Calculated properties

* In₃SbS₃ [R3c, #161], on the lattice of Ag3SbS3: HSE06@PBE calculated band gap 1.32 eV
* V [Im-3m], at 5 GPa: GGA-PBE density of states within about 0.2 eV of the Fermi level 1.727 states/eV per atom, mean Fermi velocity 4.035 10⁵ m/s, Drude plasma energy (mean over directions) 8.303 eV, resistivity times mean free path, ρλ (mean over directions) 3.416 10⁻¹⁶ Ω m² [experiment: V (Im-3m) at ambient pressure: plasma energy 5.29 eV (from infrared Drude fit, optical)]
* tin telluride, two-dimensional (2D) nanosheet: SCAN ionization potential 3.97 eV
* Ba₂ScTaO₆ [P4/mmm, #123]: revTPSS (remark: doubtful: it includes the strain energy of another functional's geometry) formation energy -3.19 eV per atom